DFT results

Q: What does SevenNet-0 (machine-learned potential) give for a neutral Au antisite on the Ca site in Ca-La-Au-Sn compound CaLaAuSn in F-43m, cubic (relative to the pure elements, supercell of 32 atoms)?
A: The formation energy E_f is 1.06 eV.

Task: estimate the DFT-PBEsol result for the (010) surface of MnFe3Co in Imm2 (7.0 Å film) (remark: doubtful).
Answer: net spin moment 1.36 μB per atom

Task: estimate the DFT (r2SCAN) result for a neutral vacancy on the Ni sublattice (4-fold site) in platinum nickel boride Pt2Ni3B2 in C2/m, monoclinic (calculated in a cell of 35 atoms).
Answer: mean outward relaxation of the nearest neighbours around the defect 0.022 Å and displacement d_max of the most displaced host atom 0.245 Å

Task: estimate the BEEF-vdW result for PtSSe in Cm.
Answer: atomic volume 22.8 A^3/atom

Q: What does DD-r2SCANH give for Na6OTe2 in P-3m1, trigonal?
A: The calculated largest eigenvalue gap in the neighborhood of the Fermi level is 3.141 eV and the calculated highest occupied to lowest unoccupied eigenvalue gap is 3.141 eV.

Task: estimate the hybrid DFT (HSE06) result for GaAlBP3 in P3m1, trigonal.
Answer: calculated largest eigenvalue gap in the neighborhood of the Fermi level 1.236 eV and calculated highest occupied to lowest unoccupied eigenvalue gap 1.236 eV

Q: What does DFT (r2SCAN) give for the (001) face of V-Mo compound V2Mo5 in C2/m, monoclinic (t_film = 6.8 Å)?
A: The calculated energy band gap is 0.00 eV.

Task: estimate the hybrid DFT (HSE06) result for Cd substituting for V in CaV2O6 in C2/m (1 in 6) (remark: doubtful).
Answer: calculated largest eigenvalue gap in the neighborhood of the Fermi level 1.589 eV